* InGaZnO4 in a low-density amorphous state at 5.24 g/cm³, In atom (bonded to 5 O; 3.44 Å from the defect) at interstitial H (charge -1; as H on metal; nearest metals Ga at 1.6 Å, Zn at 1.7 Å, In at 3.3 Å, Ga at 3.4 Å and In at 3.4 Å): HSE06 on r2SCAN geometries (remark: such values missed their lab check, which had only other elements; a learned potential made the glass; usually not the lowest form at this charge) ¹¹⁵In nuclear quadrupole coupling constant (C_Q) -305 MHz